First-principles data

[r2SCAN meta-GGA] Cu₁₀Fe₂Sb₄S₁₃ (space group I4̄2m, no. 121): formation energy = -0.30 eV per atom
[r2SCAN meta-GGA] LiAcTeO₅ (space group C2/c, no. 15): formation energy = -2.28 eV per atom